At the r²SCAN+rVV10 level, the reaction O-H* + MoO2Cl2 → O-MoO2Cl* + HCl at a full inhibitor layer of chlorotrimethylsilane (bound by SiMe3Cl + H* → SiC3H9* + HCl; 2.7 per nm²), less one molecule per cell, on amorphous Al₂O₃ with 7.2 OH/nm² (slab cell with a surface area of 1.11 nm²) (remark: one patch of a glass that a learned potential made; the slab has a lower form) shows a Bader partial charge on the reacting O atom in the transition-state structure of -1.33 e, a Bader partial charge on the reacting H atom in the transition-state structure of 0.49 e, a Bader partial charge on the reacting Mo atom in the transition-state structure of 2.56 e and a Bader partial charge on the reacting Cl atom in the transition-state structure of -0.53 e.
According to r²SCAN+rVV10, the reaction Ru(C5H5)* + H2 → RuH(C5H5)* + H* (with that H on an atom that held the fragment) on amorphous HfO2 with 6.7 OH per nm², carrying the product of O-H* + RuCp2 → O-Ru(C5H5)* + CpH (slab cell with a surface area of 1.19 nm²) (remark: one patch of a glass that a learned potential made) has a Bader partial charge on the reacting O atom in the transition-state structure of -1.29 e and a Bader partial charge on the reacting Ru atom in the transition-state structure of 0.76 e.
According to r²SCAN+rVV10, the reaction O-H* + HfCl4 → O-HfCl3* + HCl on amorphous InGaZnO4 with 6.9 OH per nm² (1.16 nm² cell) (remark: one patch of a glass that a learned potential made; the slab has a lower form) has a Bader partial charge on the reacting O atom in the transition-state structure of -1.28 e, a Bader partial charge on the reacting H atom in the transition-state structure of 0.57 e, a Bader partial charge on the reacting Hf atom in the transition-state structure of 2.56 e and a Bader partial charge on the reacting Cl atom in the transition-state structure of -0.69 e.
At the r²SCAN+rVV10 level, the reaction O-H* + MoO2Cl2 → O-MoO2Cl* + HCl at a full inhibitor layer of CF3COOH (bound by CF3COOH + OH* → C2O2F3* + H2O; 3.4 per nm²), less one molecule per cell, on amorphous SiO₂ with 4.1 OH/nm² (slab cell with a surface area of 1.45 nm²) (remark: one patch of a glass that a learned potential made; the slab has a lower form) shows a Bader partial charge on the reacting O atom in the transition-state structure of -1.43 e, a Bader partial charge on the reacting H atom in the transition-state structure of 0.50 e, a Bader partial charge on the reacting Mo atom in the transition-state structure of 2.61 e and a Bader partial charge on the reacting Cl atom in the transition-state structure of -0.53 e.
At the r²SCAN+rVV10 level, the reaction Ru(tmm)(CO)3 → Ru(tmm)(CO)2* + CO (Ru(tmm)(CO)3 = tricarbonyl(trimethylenemethane)ruthenium) at a full inhibitor layer of butanethiol (bound by BuSH + OH* → C4H9S* + H2O; 3.1 per nm²), less one molecule per cell, on amorphous Ta₂O₅ with 4.7 OH/nm² (slab cell with a surface area of 1.27 nm²) (remark: an unconfirmed saddle; one patch of a glass that a learned potential made; the slab has a lower form) shows a Bader partial charge on the reacting O atom in the transition-state structure of -1.22 e, a Bader partial charge on the reacting Ru atom in the transition-state structure of 0.87 e and a Bader partial charge on the reacting C atom in the transition-state structure of 1.07 e.
According to r²SCAN+rVV10, the reaction O-H* + Hf(MeCp)2Me2 → O-Hf(MeCp)Me2* + MeCpH (Hf(MeCp)2Me2 = dimethylbis(methylcyclopentadienyl)hafnium) on amorphous TiO₂ with 4.1 OH/nm² (slab cell with a surface area of 1.46 nm²) (remark: one patch of a glass that a learned potential made) has a Bader partial charge on the reacting O atom in the transition-state structure of -1.19 e, a Bader partial charge on the reacting H atom in the transition-state structure of 0.44 e and a Bader partial charge on the reacting Hf atom in the transition-state structure of 2.31 e.
According to r²SCAN+rVV10, the reaction phenol → OPh* + H* (by O-H scission) on bare (0001) face of ruthenium (slab cell with a surface area of 1.01 nm²) has a Bader partial charge on the reacting O atom in the transition-state structure of -1.10 e and a Bader partial charge on the reacting H atom in the transition-state structure of 0.21 e.
According to r²SCAN+rVV10, the reaction Ru(tmm)(CO)3 → Ru(tmm)(CO)2* + CO (Ru(tmm)(CO)3 = tricarbonyl(trimethylenemethane)ruthenium) at a full inhibitor layer of (dimethylamino)trimethylsilane (bound by SiMe3(NMe2) + H* → SiC3H9* + C2H7N; 2.7 per nm²) on amorphous MoO₃ with 4.1 × 10¹⁴ OH/cm² (model of Mo native oxide) (slab cell with a surface area of 1.46 nm²) (remark: one patch of a glass that a learned potential made) has a Bader partial charge on the reacting O atom in the transition-state structure of -0.88 e, a Bader partial charge on the reacting Ru atom in the transition-state structure of 0.87 e and a Bader partial charge on the reacting C atom in the transition-state structure of 1.17 e.
According to r²SCAN+rVV10, the reaction [C5H7O2]* + Mo(MeCp)(CO)2(NO) → [C5H7O2]Mo(MeCp)(CO)(NO)* + CO (Mo(MeCp)(CO)2(NO) = dicarbonyl(methylcyclopentadienyl)(nitrosyl)molybdenum) at a full inhibitor layer of acetylacetone (enol) (bound by Hacac + NH2* → C5H7O2* + NH3; 3.4 per nm²), less one molecule per cell, on non-crystalline Si₃N₄ with 4.3 surface NH₂ and 4.3 surface NH per square nanometer (slab cell with a surface area of 1.16 nm²) (remark: an unconfirmed saddle; one patch of a glass that a learned potential made; the slab has a lower form) has a Bader partial charge on the reacting O atom in the transition-state structure of -1.20 e, a Bader partial charge on the reacting Mo atom in the transition-state structure of 1.71 e and a Bader partial charge on the reacting C atom in the transition-state structure of 0.98 e.